BiNb3 (Pm-3n) was studied in r²SCAN+rVV10, from the optical spectrum, where its Drude plasma energy ħω_p equals 2.23 eV.

Within r²SCAN, from the optical spectrum, Sc5MgIn3 (P63/mcm) is found to have a Drude plasma energy ħω_p of 1.77 eV.

Within r²SCAN, from the optical spectrum, WHoC2 (Pnma) is found to have a Drude plasma energy ħω_p of 3.31 eV.

Within r²SCAN, from the optical spectrum, Y11Ge10 (I4/mmm) is found to have a Drude plasma energy ħω_p of 1.29 eV.

Within r²SCAN, from the optical spectrum, AlB2-type hafnium diboride (P6/mmm) is found to have a Drude plasma energy ħω_p of 4.82 eV.

Within PBEsol, from the optical spectrum, Zr3Al3C5 (P63/mmc) (wavelength: 555, thickness: 200) is found to have a Drude plasma energy ħω_p of 3.40 eV.

Within r²SCAN, from the optical spectrum, RhNb5 (Cmmm) is found to have a Drude plasma energy ħω_p of 5.79 eV.

Within r²SCAN, from the optical spectrum, GaPt2Mg4Ge (P-4m2) is found to have a Drude plasma energy ħω_p of 4.05 eV.

Within r²SCAN, from the optical spectrum, AlHf4C2 (P63/mmc) is found to have a Drude plasma energy ħω_p of 3.36 eV.

Sc3Te4 (R3m) was studied in r²SCAN, from the optical spectrum, where its Drude plasma energy ħω_p equals 2.18 eV.

Within r²SCAN, from the optical spectrum, CdSbP (R3m) is found to have a Drude plasma energy ħω_p of 6.37 eV.

Within r²SCAN, from the optical spectrum, Fe3CoAl4 (P4/mmm) is found to have a Drude plasma energy ħω_p of 2.79 eV.

FeSiB (C2/m) was studied in r²SCAN, from the optical spectrum, where its Drude plasma energy ħω_p equals 1.70 eV.

Within r²SCAN, from the optical spectrum, ordered AuIn0.5Ga0.5 (Pmmn) is found to have a Drude plasma energy ħω_p of 7.30 eV.

Ti2ON (P4/mmm) was studied in r²SCAN, from the optical spectrum, where its Drude plasma energy ħω_p equals 6.61 eV.

Within r²SCAN, from the optical spectrum, Hg4Na6Cs (P4/mmm) is found to have a Drude plasma energy ħω_p of 2.67 eV.

MgAg6Sn (P4/mmm) was studied in r²SCAN, from the optical spectrum, where its Drude plasma energy ħω_p equals 7.23 eV.

Within r²SCAN, from the optical spectrum, ordered TbGe0.5Si0.5 (Amm2) is found to have a Drude plasma energy ħω_p of 3.77 eV.

Within r²SCAN, from the optical spectrum, GaCo4Ge3 (R3) is found to have a Drude plasma energy ħω_p of 2.73 eV.

Within r²SCAN, from the optical spectrum, ZrSi2-type hafnium digermanide (wavelength: 633, thickness: 10) is found to have a Drude plasma energy ħω_p of 3.88 eV.

Within r²SCAN, from the optical spectrum, Cs2Rb4O (I4/mmm) is found to have a Drude plasma energy ħω_p of 2.01 eV.

Sc5S7 (C2/m) was studied in r²SCAN, from the optical spectrum, where its Drude plasma energy ħω_p equals 2.05 eV.

Mn4FeGe3 (P-31m) was studied in r²SCAN, from the optical spectrum, where its Drude plasma energy ħω_p equals 2.81 eV.

SnHf2 (Pnma) was studied in r²SCAN, from the optical spectrum, where its Drude plasma energy ħω_p equals 2.24 eV.